* orthorhombic KLu2CuS4 (Cmcm): r²SCAN nearest neighbours (Cu–S) 2.31 Å, nearest neighbours (Lu–S) 2.65 Å, nearest neighbours (K–S) 3.06 Å
* trigonal La2Pt6Si (P-3m1): r²SCAN formation energy -1.08 eV per atom
* monoclinic Na7Co2O6 (Cc): r2SCAN+U formation energy -1.45 eV per atom
* TlCdI3 (Pnma): r2SCAN+rVV10 formation energy -0.72 eV per atom
* hexagonal Sc3Ni2IrAl3 (P-62m): r²SCAN mean Bader charge (Sc) 1.55 e, mean Bader charge (Ni) -2.26 e, mean Bader charge (Ir) -4.10 e, mean Bader charge (Al) 1.32 e
* Rb5O2Br (Cmcm): r2SCAN+rVV10 quadrupole coupling size (Br) 12.5 MHz, highest NQR line (Br) 6.93 MHz
* monoclinic CdSeO4·H2O (P21/c): r²SCAN bulk over shear modulus 1.89, longitudinal sound speed 3.76 km/s, transverse sound speed 2.10 km/s, mean sound speed 2.34 km/s, Debye temperature 307 K, minimum lattice thermal conductivity 0.86 W/(m K)
* triclinic RaHgAs2O7 (P-1): r²SCAN mean Bader basin volume (Ra) 27.8 Å³, mean Bader basin volume (Hg) 19.1 Å³, mean Bader basin volume (As) 7.9 Å³, mean Bader basin volume (O) 15.7 Å³
* orthorhombic CoAlGe (Pnma): r²SCAN hydrostatic bulk modulus 134 GPa
* tetragonal Ba2CoSi2O7: r2SCAN+U gap slope with pressure 24.3 meV/GPa, calculated gap slope with log volume -2.25 eV, log moment slope with log volume 0.02, hydrostatic bulk modulus 92.6 GPa
* monoclinic Y4As2TeSe (P2/m): r2SCAN+rVV10 plasma frequency 4.12 eV, rms Fermi velocity 6.72 ×10⁵ m/s, resistivity times mean free path 20.4 ×10⁻¹⁶ Ω m², lowest plasma frequency 3.54 eV, highest plasma frequency 4.38 eV, resistivity times mean free path along best axis 18.1 ×10⁻¹⁶ Ω m²
* monoclinic AgIn6Ga2 (C2/m): r²SCAN colour CIELAB (L*) 94, colour CIELAB (a*) 0.00, colour CIELAB (b*) 1, colour CIELAB (C*) 1